Crystal, Symmetry, Theory, Remark, Result
Sr6Se5S, C2/m, r²SCAN+rVV10, -, max. phonon frequency 232 1/cm; frequency of the uppermost LO branch as q → 0 232 1/cm; mean phonon frequency 127 1/cm; Debye temperature from the mean phonon frequency 243 K; max. phononic bandgap width 0 1/cm; E_ZPE 23.6 meV per atom
lacunar spinel AlMo4S8, "F-43m, #216", DFT (r2SCAN), -, max. phonon frequency 483 1/cm; frequency of the uppermost LO branch as q → 0 474 1/cm; mean phonon frequency 280 1/cm; Debye temperature from the mean phonon frequency 537 K; max. phononic bandgap width 38 1/cm; E_ZPE 52.1 meV per atom
Ba5SnTe6, "C2/m, #12", r²SCAN+rVV10, -, max. phonon frequency 143 1/cm; frequency of the uppermost LO branch as q → 0 143 1/cm; mean phonon frequency 79 1/cm; Debye temperature from the mean phonon frequency 152 K; max. phononic bandgap width 0 1/cm; E_ZPE 14.7 meV per atom
Ca2TaWO6, "R3, #146", r²SCAN+U, -, max. phonon frequency 808 1/cm; frequency of the uppermost LO branch as q → 0 807 1/cm; mean phonon frequency 327 1/cm; Debye temperature from the mean phonon frequency 628 K; max. phononic bandgap width 77 1/cm; E_ZPE 60.9 meV per atom
ordered Sr0.5Ca0.5AgAs, "P-3m1, #164", DFT (r2SCAN), "may be too low, without LO-TO splitting", max. phonon frequency 215 1/cm
Zn2NI, "Pnma, #62", DFT (r2SCAN), -, max. phonon frequency 720 1/cm; frequency of the uppermost LO branch as q → 0 720 1/cm; mean phonon frequency 237 1/cm; Debye temperature from the mean phonon frequency 454 K; max. phononic bandgap width 197 1/cm; E_ZPE 44.0 meV per atom
M'-TmTaO4, -, DFT (r2SCAN), -, max. phonon frequency 836 1/cm; frequency of the uppermost LO branch as q → 0 834 1/cm; mean phonon frequency 365 1/cm; Debye temperature from the mean phonon frequency 700 K; max. phononic bandgap width 0 1/cm; E_ZPE 67.9 meV per atom
Ca3Al2(SeO3)6, "R-3c, #167", DFT (r2SCAN), -, max. phonon frequency 881 1/cm; frequency of the uppermost LO branch as q → 0 881 1/cm; mean phonon frequency 383 1/cm; Debye temperature from the mean phonon frequency 736 K; max. phononic bandgap width 56 1/cm; E_ZPE 71.3 meV per atom